Calculated properties

aniline adsorbed on β-Si3N4(0001) with 6.0 F and 6.0 NH per nm² (coverage 0.67 per nm², intact) was studied in RPA@PBEsol//r2SCAN+rVV10 (remark: not checked against measurements), where its adsorption energy, defined as E(adsorbate/surface) − E(surface) − E(free adsorbate) equals -0.51 eV. Within B2GP-PLYP-D3(BJ)//ωB97X-D3(BJ), the gas-phase dissociative ionization e⁻ + TeCl(OEt) → TeCl⁺ + OEt + 2 e⁻ (remark: not checked against measurements; a structure keeps a stray imaginary mode) is found to have a thermochemical threshold at 0 K of 11.07 eV.